According to rev-vdW-DF2, a δ-Ni$_{2}$Si(100) slab with one atom of its terminating Ni plane replaced by O (unit cell with b < a < c, O leaves the site during geometry optimization) (remark: this method missed its lab check on pure metals) has an E$_{segr}$ from a like site at 4.4 Å depth to this site (negative if exothermic) of -2.10 eV.

At the DFT (r2SCAN) level, germanium replacing gallium at the prismatic stacking fault on the (11$\bar{2}$0) plane in gallium nitride (P6$_{3}$mc) (fault vector 1/2[1$\bar{1}$01], defect charge q = +1) (remark: not checked against measurements) shows a segregation energy at the site closest to the fault plane (negative = bound) of 0.039 eV and a ΔE$_{seg}$ (most favorable site near the fault, negative = segregation favored) of -0.121 eV.